Computed values

| formula | symmetry | theory | enthalpy of formation [eV per atom] |
|---|---|---|---|
| LiHg2AlSe4 | I-4 | LDA | -0.64 |